First-principles data

According to r²SCAN, tetragonal AgLaOS(100) surface [P4/nmm] (8.2 Å thin film) has a valence band maximum below the vacuum level of 4.12 eV.
According to rev-vdW-DF2, an ultrathin sheet of trigonal Mg3ICl5 [P31m] (1 layer thick) has a valence band maximum below the vacuum level of 7.34 eV.
According to HSE06, the (100) surface of Li3Cl2I [I4/mmm] (7.8 Å film) has a valence band maximum below the vacuum level of 5.86 eV.
According to LDA, an ultrathin sheet of rhombohedral SnBaPCl [R3m] (thickness of 2 layers) (remark: doubtful) has a valence band maximum below the vacuum level of 4.00 eV.
According to HSE06, the (11-20) surface of Sn2GeSi [R3m] (4.3 Å film, hydrogen-capped) has a valence band maximum below the vacuum level of 5.35 eV.
At the HSE06 level, tetragonal SnHfSr2O6(100) surface [I4/m] (11.3 Å thin film) shows a valence band maximum below the vacuum level of 7.05 eV.
According to PBE, monoclinic Zn2Cd3Se4Te(010) surface [Cm] (4.3 Å thin film) has a valence band maximum below the vacuum level of 5.69 eV.
According to PBE+D3(BJ), Ge(110) surface (hydrogen-terminated film, 16.1 Å thick) has a valence band maximum below the vacuum level of 4.30 eV.
According to r²SCAN, monoclinic Hg3Cd2Se2Te3(010) surface [Cm] (6.9 Å thin film) has a valence band maximum below the vacuum level of 5.38 eV.
At the PBE0@PBE level, monoclinic AlIn2P2As(010) surface [Cm] (8.2 Å thin film) shows a valence band maximum below the vacuum level of 6.04 eV.
According to PBE, an ultrathin sheet of WMoP2Br2 (remark: doubtful) has a valence band maximum below the vacuum level of 3.35 eV.
At the HSE06 level, tetragonal K2BrI(110) surface [P4/mmm] (14.8 Å thin film) shows a valence band maximum below the vacuum level of 5.98 eV.
At the HSE06@PBE level, the (10-10) surface of 2H-SiC [P63mc] (5.4 Å film, hydrogen-capped) shows a valence band maximum below the vacuum level of 5.68 eV.
According to PBE, rhombohedral In2CS(11-20) surface [R3m] (7.7 Å thin film) has a valence band maximum below the vacuum level of 4.92 eV.
At the PBE level, trigonal InScN2(11-20) surface [P3m1] (5.3 Å thin film) shows a valence band maximum below the vacuum level of 4.41 eV.
At the WC level, B1 NaH(001) surface (12.0 Å thin film) shows a valence band maximum below the vacuum level of 4.13 eV.